[DFT-r2SCAN] Be3MnN3 (#20): density = 3.63 g/cm³, energy above competing phases = 163 meV/atom, cohesive energy = 5.02 eV/atom
[r2SCAN+rVV10] Cs2RbCl3 (#71): density = 3.22 g/cm³, energy above competing phases = 33 meV/atom, cohesive energy = 3.34 eV/atom